Calculated properties

Q: What does PBEsol give for CsK<sub>2</sub>Au<sub>2</sub> in #36?
A: The enthalpy of formation is -0.1 eV per atom.

Q: What does r²SCAN give for the (001) surface of YGe in I41/amd (16.0 Å film)?
A: The surface energy per unit area is 1.0 J/m².

Task: estimate the r²SCAN result for the (010) surface of ScZnSn in Pnma (4.3 Å film).
Answer: workfunction 4.3 eV

Task: estimate the r²SCAN result for a neutral Cs vacancy (VCs) (14-fold site) in Cs<sub>5</sub>CuBi<sub>2</sub> in #166 (32-atom simulation cell).
Answer: average nearest-neighbor outward relaxation at the defect site -0.098 Å and maximum host-atom displacement 0.258 Å

Task: estimate the PBEsol result for TiCuNi<sub>4</sub> in #160.
Answer: volume per atom 11 A^3/atom

Task: estimate the HSE06 result for a (010)-cut slab of Au<sub>4</sub>CuGa (~11 Å slab cut parallel to the {001} planes of the tetragonal parent structure).
Answer: electronic DOS in a window of about ±0.2 eV centered on the Fermi energy 0.282 states/eV per atom

Q: What does r²SCAN give for a (11-20)-oriented surface of CdGeTeO<sub>6</sub> in #149 (7.6 Å thick)?
A: The EA is 6.2 eV.

Q: What does optB88-vdW give for the (010) surface of SrCa2Te3 in Immm (12.8 Å film)?
A: The EA is 3.0 eV.

Q: What does HSE06 give for InBPSb in #156?
A: The calculated band-gap energy is 0.8 eV.

Q: What does r²SCAN give for CuGaTi2O6 in R3?
A: The cell length a is 5.071 Å and the c-axis length is 13.71 Å.

Task: estimate the PBEsol result for a neutral Ta vacancy (VTa) (next to 5 Si, 4 Ta and 6 Ti) in Ti<sub>5</sub>Ta<sub>5</sub>Si<sub>6</sub> in #38 (32-atom simulation cell).
Answer: electronic DOS in a window of about ±0.4 eV centered on the Fermi energy 0.684 states/eV per atom

Q: What does sX-LDA give for a (11-20)-oriented surface of PbCd<sub>2</sub>STe<sub>2</sub> in #156 (9.3 Å thick)?
A: The EA is 3.4 eV.

Task: estimate the r²SCAN result for a neutral Tl vacancy in Cs4TlBi3 in Pmm2 (32-atom cell, from the pure elements).
Answer: E<sub>form</sub> 0.9 eV

Q: What does HSE06 give for Mg2C3 in Pnnm?
A: The calculated smallest valence-to-conduction band gap at the same k-point is 3.535 eV.

Task: estimate the vdW-DF2 result for Ta substituting for Nb (TaNb) in NbW<sub>6</sub>Mo in #65 (1-in-4 replacement).
Answer: electronic DOS in a window of about ±0.4 eV centered on the Fermi energy 0.443 states/eV per atom

Task: estimate the MACE-MPA-0 (machine-learned potential) result for MnCoFePt<sub>5</sub>Pd<sub>2</sub>Ni<sub>2</sub> in #6.
Answer: volume per atom 14 A^3/atom